DFT results

Calculations on cyclo[C(CH3)CH2CH2CH2CH] adsorbed on Sc/Si-terminated ScSi(010) (axes c < a < b) with optB88-vdW//rev-vdW-DF2 (remark: the same calculation in rev-vdW-DF2 missed its lab check; the program warned about an electronic state) yield a binding energy to the surface (negative if bound) of -0.96 eV and a formation energy with CH$_{4}$(g) and H$_{2}$(g) as reference states of 4.28 eV.